{"compound": "Sn₂ZrS₆", "space_group": "P3̄1m", "method": "DFT-LDA", "remark": "doubtful: it includes the strain energy of another functional's geometry", "formation energy per atom [eV atom⁻¹]": -0.80}